Al-terminated CsCl-type RuAl(100) under a thin melt-quenched TiN layer, layer of 44 atoms per nm², mean of 2 samples, 142 Å² surface cell by PBEsol + Boltzmann transport (remark: the same calculation in r2SCAN missed its lab check on pure metals; a learned potential made the layer; so thin a layer can crystallize, which makes the result depend on the cell; a wider cell would probably scatter more) → diffuseness 1 - p of electron scattering (share of drift momentum lost, 0 if specular) 0.333, added resistivity times thickness per surface of a thick film 2.82 μΩ cm nm
gas-phase dissociation Si(iBu)F2⁻ → SiF2⁻ + iBu by ωB97M-V//ωB97X-D3(BJ) (remark: not checked against measurements) → dissociation energy at 0 K 3.09 eV
the gas-phase ion-pair formation e⁻ + ZrCl3(NMe2) → ZrCl2(NMe2)⁺ + Cl⁻ + e⁻ by B2GP-PLYP-D3(BJ)//ωB97X-D3(BJ) (remark: not checked against measurements) → thermochemical threshold energy at 0 K 8.29 eV
amorphous SiO2, one CO2 molecule, at one cell's bottleneck, in a ring of 9 Si and 9 O atoms, centred 2.2 Å from the nearest atom of the undisturbed glass, closest contact C to O 2.49 Å by r2SCAN+rVV10 (remark: not checked against measurements; a learned potential made the glass) → barrier to permeation (highest point of the easiest path through the glass, relative to the free gas) 0.47 eV, barrier to diffusion (highest point of the easiest path through the glass, relative to the lowest site) 0.94 eV, zero-point correction to the barrier to permeation 0.04 eV
pristine Rh(111), surface Rh atom (bonded to 9 Rh, and to O and C of the adsorbate; level with the adsorbate-free surface's top heavy atom) beside reacted W(CO)6 (split into C4O4W (on Rh) and 2 × CO (on Rh)), coverage 1.01 per nm² by r2SCAN ΔSCF on r2SCAN+rVV10 geometries (remark: its lab check passed, but had no case like this; other products may be lower) → core-level Rh 3d5/2 binding energy (from the Fermi level, calibrated to one measured line) 307.11 eV, core-level Rh 3d5/2 binding-energy shift (relative to the substrate's own line) -0.11 eV, initial-state part of the Rh 3d5/2 shift (relative to the substrate's own line) -0.21 eV, final-state (screening) part of the Rh 3d5/2 shift (relative to the substrate's own line) 0.10 eV
the gas-phase dissociative ionization e⁻ + TaCl5(CO) → TaCl5⁺ + CO + 2 e⁻ by PBE0-D3(BJ)//ωB97X-D3(BJ) (remark: not checked against measurements) → thermochemical threshold energy at 0 K 10.58 eV
an antiparallel bilayer of HfSe2 in AbC AcB stacking, at -4% biaxial strain, sites lettered from the bottom, anions in capitals by r2SCAN+rVV10 (remark: not checked against measurements) → valence band maximum relative to the vacuum above (at Γ) -5.340 eV, share of the valence band maximum on layer 1 from the bottom 85 %, share of the valence band maximum on layer 2 from the bottom 15 %, conduction band minimum relative to the vacuum above (at M) -5.104 eV, share of the conduction band minimum on layer 1 from the bottom 2 %, share of the conduction band minimum on layer 2 from the bottom 98 %
non-crystalline Si4O5N2, one He atom, at one cell's lowest site, centred 2.92 Å from the nearest atom of the undisturbed glass, closest contact He to O 2.93 Å by PBE0-D3(BJ) on r2SCAN+rVV10 geometries (remark: not checked against measurements; a learned potential made the glass) → solution energy (from the free gas, negative if bound) -0.05 eV
P substituting for Co at the coincidence interface of Si-terminated CoSi2(111) with Si-terminated 3C-SiC(111), substituting for Co 1.9 Å from the interface plane, one solute atom per 1.10 nm², matched at 9:13 surface cells, rotated by 13.9°, SiC strained by 1.5% and 1.5% by r²SCAN (remark: not checked against measurements; an idealized interface, with no sites tried inside the SiC) → segregation energy from a substitutional site in bulk CoSi2 (negative if bound) -0.25 eV
Al occupying one Hf site in a monoclinic HfO2(010) stack with W(110) top and bottom electrodes and extra O at an areal density of 5.6 nm⁻², 3.0 Å from the electrode's outer plane at interface 1, in the monoclinic HfO2, at a site bonded to 6 O, 9.4×10¹³ per cm² by LAK (remark: one site in one model) → number of Bader electrons that the electrode gains from the defect -0.45, Bader charge of the Al atom 2.60 e
HfO2(-111) (monoclinic, hydroxylated, 2.3 terminal OH nm⁻² + 2.3 bridging OH nm⁻²), surface O atom (bonded to 3 Hf, and to Hf of the adsorbate; 1.4 Å below the adsorbate-free surface's top heavy atom) beside the adsorbed product of the step O-H* + HfBr4 → O-HfBr3* + HBr, coverage 0.76 per nm² by r2SCAN+rVV10 (remark: the product may have lower forms) → shortest bond length O-Hf 2.15 Å, longest bond length O-Hf 2.26 Å, bond length O-Hf (to the adsorbate) 2.21 Å
wurtzite-structure GaN containing 33.3 at.% calcium and 16.7 at.% tantalum relative to total cations, stress-free, one quasi-random Ga24Ca16Ta8N48 cell by r2SCAN+rVV10 (remark: not checked against measurements) → lattice constant a 3.464 Å, lattice constant c 5.309 Å
individual Cu ad-atom on Cu(111) whose topmost layer has one in four atoms replaced by Mg by r2SCAN+rVV10 (remark: this method missed its lab check on metal adatoms; the added element's arrangement is assumed) → adsorption energy from the free atom (negative if bound) -3.414 eV
4H-SiC, P-N pair (P_Si–N_i), 4H polytype, charge 0, on the Si site with 4 C at 1.89 to 1.90 Å, atom: P with 1 N at 1.57 Å and 3 C at 1.79 to 1.81 Å, part of the defect by r2SCAN ΔSCF (remark: such values missed their lab check, which had only other elements) → core-level P 2p binding-energy shift (relative to P on Si's site at charge +1) -0.84 eV, initial-state part of the P 2p shift (relative to P on Si's site at charge +1) -0.90 eV, final-state (screening) part of the P 2p shift (relative to P on Si's site at charge +1) 0.06 eV
fluorinated m-HfO2(-111), F areal density 18.3 × 10¹⁴ cm⁻², top Hf atom (originally bonded to already come out onto the surface, 6.3 Å from its site, and has 6 F) carrying 4 OCH3 (the surface has 4 F fewer), in a rebuilt form of the surface, 1.31 nm² cell by r2SCAN+rVV10 (remark: includes a rearrangement of the surface; the surface has many rebuilt forms, and lower ones may exist; the surface is metastable, as it has a lower form) → Bader charge of the Hf atom 2.73 e, total Bader charge of the ligands -2.44 e, outward displacement of the Hf atom -1.28 Å, length of the Hf atom's shortest bond to the surface 2.23 Å, number of the Hf atom's remaining bonds to the surface 1
unsupported 4-cation-layer (001) slab cleaved from ferroelectric o-ZrO2 (Pca21), polar axis c, 1×2 cell, with 1 × (O²⁻ added on the positive face and O²⁻ taken off on the negative face) per 53 Å² cell by r2SCAN+rVV10 (remark: not checked against measurements; it may have no barrier to the lower form; only metastable) → mean bond length in cation layer 1 (counted from the polarization's positive face) 2.046 Å, mean bond length in cation layer 2 (counted from the polarization's positive face) 2.146 Å, mean bond length in cation layer 3 (counted from the polarization's positive face) 2.157 Å, mean bond length in cation layer 4 (counted from the polarization's positive face) 2.083 Å
AlN in P63mc, Y on Al's site at the inversion domain boundary of the type IDB* on (10-10), charge 0 by HSE06 on r2SCAN geometries (remark: not checked against measurements) → segregation energy (on the site nearest the fault plane, negative if bound) -0.066 eV
hydrolysis of the Ge-Ge bond in GeH2(GeH3)-GeH3 (a cluster model of germanium) in aqueous solution, 3 further explicit waters, in pure water, an alternative to the lowest path found, direct path with no adduct by DLPNO-CCSD(T)/CBS//B3LYP-D4 plus ωB97M-V/SMD solvation (remark: this method missed its lab check; the vibrations don't confirm a saddle; ωB97M-V's barriers for Ge and SiGe are far above those from measured etch rates) → Gibbs energy barrier at 25 °C (largest rise from the reactants or any minimum reached first) 195.2 kJ/mol
Sr-doped m-Hf0.5Zr0.5O2 (P21/c), 3.12 cat% Sr, with 1.56% compensating O vacancies, clamped to the polar phase's (001) plane at +1% biaxial strain, in its own lowest orientation, one quasi-random Zr16Hf15SrO63 cell by r²SCAN (remark: not checked against measurements) → shortest edge of the pseudocubic cell 5.108 Å, middle edge of the pseudocubic cell 5.271 Å, longest edge of the pseudocubic cell 5.331 Å
pristine (100) surface of TiN, tetrakis(dimethylamido)zirconium adsorbed on a full inhibitor layer of aniline (bound by aniline → C6H6N* + ½ H2; 4.5 per nm²), 1.78 nm² cell by r2SCAN+rVV10 (remark: not checked against measurements; its electronic state is in doubt) → molecular adsorption energy (negative if bound) -0.69 eV
twin boundary on (30-32) in WC-type MoP by GGA-PBEsol (remark: not checked against measurements) → grain boundary energy 1.715 J/m²
gaseous SbI3, name: antimony triiodide by binary-encounter-Bethe (BEB) theory on Hartree-Fock orbitals with an ωB97M-V threshold (remark: not checked against measurements) → peak total electron-impact ionization cross section 19.9 Å², electron energy at the peak of the ionization cross section 53 eV
rhombohedral BaTiO3, Al at an interstitial site (Al_i) by r2SCAN with HSE06 band edges (remark: a lower state may be missing) → zero phonon line (hole capture at charge +2) 3.39 eV, relaxation energy (hole capture at charge +2) 0.85 eV, mean phonon energy (hole capture at charge +2) 74 meV, lower bound on the Huang Rhys factor (hole capture at charge +2) 11.6, classical barrier to nonradiative capture (hole capture at charge +2) 1.89 eV, emission width at 300 K (hole capture at charge +2) 0.63 eV
the gas-phase ion-pair formation e⁻ + SiH3O → SiH3⁺ + O⁻ + e⁻, parent molecule: siloxy radical by PBE0-D3(BJ)//ωB97X-D3(BJ) (remark: not checked against measurements) → thermochemical threshold energy at 0 K 11.33 eV